Calculated properties

Formula & Symmetry & Case & Method & Remark & Result \\
\hline
a-Ga-Zn-O (cation ratio Ga:Zn = 1:5) & - & Zn atom (bonded to 4 O; 3.74 Å from the defect) at an O vacancy (charge +2; the missing O was bonded to 4 Zn; nearest metals Zn at 2.1 Å, Zn at 2.4 Å, Zn at 2.5 Å, Zn at 2.5 Å and Zn at 3.0 Å) & r²SCAN & not checked against measurements; a learned potential made the glass; without the cell's charged background, about 0.2 eV higher per unit of positive charge; with the core hole its sign may differ & Zn 1s binding energy shift in the initial-state approximation, relative to the Zn mean in the pristine film 0.43 eV; initial-state zinc 1s core-electron binding energy minus that of the same atom without the defect 0.55 eV \\
the reaction Ir(acac)(CO)2* + O* → Ir(acac)(CO)* + CO2* on Ir(100) & - & acac: acetylacetonate & optB88-vdW//rev-vdW-DF2 & the same calculation in rev-vdW-DF2 missed its lab check; only an estimate, as no saddle converged & reaction barrier referenced to the separately adsorbed reactants 1.17 eV \\
HfZrO$_{4}$ (hafnium zirconate) & Pc & nearest-neighbor $\mathrm{Al_{Zr}}$–$\mathrm{H_{i}}$ pair, spin state with total moment 1 μB for defect charge -1 and 0 μB for defect charge -2, metastable form of the defect at charge -2 & DD-r2SCAN & one charge is never the lowest (negative U); such barriers missed their lab check, and real ones can be far lower & classical electron capture barrier at charge -1 from the configuration coordinate diagram 0.09 eV \\
Al(CH3)2Cl adsorbed on Al/Sc-terminated Al3Sc(111) precovered with 2.5 acac per nm² & - & 2.03 nm² cell, acac: acetylacetonate & rev-vdW-DF2 & this method missed its lab check on clean surfaces & E$_{ads}$ (negative if bound) -1.34 eV \\